| compound | space group | case | theory | ⟨dNN(Ni–F)⟩ [Å] | ⟨dNN(Mg–F)⟩ [Å] |
|---|---|---|---|---|---|
| Mg0.5Ni0.5PdF6 | #148 | randomly mixed alloy | r²SCAN+U | 1.99 | 1.99 |